First-principles data

| Formula | Space group | System | Functional | Remark | Result |
|---|---|---|---|---|---|
| Au8CuGe2 | C2/m | - | HSE06 | - | D(E) averaged from about 0.4 eV below to about 0.4 eV above EF 0.252 states/eV per atom |
| Mg3SeTe2(010) | Cc | 13.3 Å film | HSE06 | - | ionization potential 6.3 eV |
| Ca4Fe4P4C3N | I4mm | - | PET-OMat-S (machine-learned potential) | - | heat of formation -0.5 eV per atom |
| Au2AgZn | R-3m | (11-20) surface, 8.6 Å film | r²SCAN+SOC | doubtful | D(E) averaged from about 0.2 eV below to about 0.2 eV above EF 0.263 states/eV per atom |
| Sr2AgCu3P4 | C222 | Mn substituting for Cu (5-fold site), 1 in 9 | HSE06 | - | D(E) averaged from about 0.4 eV below to about 0.4 eV above EF 0.241 states/eV per atom |
| W2Ru3Ir3 | Pm | neutral Ir vacancy (site 2 of 3), 32-atom cell | HSE06 | - | D(E) averaged from about 0.4 eV below to about 0.4 eV above EF 0.400 states/eV per atom |
| Ag4Hg2Sn2SeS7 | P1 | - | HSE06 | doubtful: it includes the strain energy of another functional's geometry | mixing energy relative to Ag2HgSnSe4 and Ag2HgSnS4 in the Pmn21 structure -0.310 meV/atom |
| RbKMgH4(100) | I4mm | 10.1 Å film | sX-LDA | doubtful: it includes the strain energy of another functional's geometry | surface energy σ 0.4 J m⁻² |